DFT (PBEsol) gives the (010) face of Mg4 Se3 Te1 (Cm) (10.8-Å-thick slab) an E_vac − E_VBM of 6.03 eV. HSE06@PBE predicts that the (100) face of As1 O1 Y1 Zn1 (P4/nmm) (4.0-Å-thick slab) has an E_vac − E_VBM of 4.71 eV.